Calculated properties

[HISS] rutile O₂Sn (space group P4₂/mnm), gallium substitutional on tin (Ga_Sn), μ_tot(q = +1) = 2 μB, μ_tot(q = 0) = 1 μB, q = 0 in a metastable atomic configuration (remark: this method missed its lab check): (+/0) level relative to the valence band maximum = 1.09 eV, (+/0) level's depth below the conduction band minimum = 2.96 eV
[hybrid DFT (HSE06)] Al7BN8 (space group Cm), Fe on B's site, an ordered alloy (remark: less sure for a partly filled d or f shell; a charge may not be stable; the carriers may be the host's own; the host's gap may be too narrow; this method missed its lab check): (−/3−) level relative to the valence band maximum = 4.89 eV, (−/3−) level's depth below the conduction band minimum = 0.15 eV